Calculated properties

[r²SCAN+rVV10] freestanding (100)-oriented HfO₂ thin film 4 cation layers thick, cut from the ferroelectric orthorhombic Pca2_1 phase, top and bottom surfaces each with 2 adsorbed H₂O per 25 Å² cell, polar direction c (remark: the same calculation in HSE06 missed its lab check; sensitive to the arrangement of H; the k-mesh can miss a band edge): depth of the bulk valence band maximum below the average of the two surface vacuum levels = 5.87 eV
[one-shot HSE06 on r²SCAN+rVV10 orbitals and geometries] freestanding (100)-oriented tetragonal ZrO₂ (P42/nmc) thin film with a thickness of 3 cation layers, 3.6 x 3.6 x 5.2 Å reference cell for hkl, uncovered surfaces (remark: not checked against measurements; the film left that phase as it relaxed, and what it became depends on the search; the k-mesh can miss a band edge): depth of the valence band maximum below the higher of the two surface vacuum levels = 8.38 eV, IP (surface with the lower vacuum level) = 8.29 eV, higher-vacuum-level-side electron affinity = 2.80 eV, electron affinity of the surface with the lower vacuum level = 2.72 eV, calculated electronic band gap (counting any surface states) = 5.58 eV